DFT results

## monolayer GaSe-type InS on a polar monolayer of α-In2Se3-type Ga2Se3, 1×1 on 1×1 cells, the polar layer strained to fit, the polar layer's dipole away from GaSe-type InS, which lies on its sixfold side
optB86b-vdW results
remark: not checked against measurements
electrostatic potential step (vacuum above minus below): -1.037 V

## WSe2 monolayer supported on a polar α-In2Se3-like In2S3 monolayer, 2×2 top layer, 30° interlayer rotation, √3×√3 polar bottom layer strained to fit, its intrinsic dipole pointing away from WSe2 above its sixfold side
HSE06-D3(BJ) on r2SCAN+rVV10 geometries results
remark: not checked against measurements
electrostatic potential step (vacuum above minus below): -1.538 V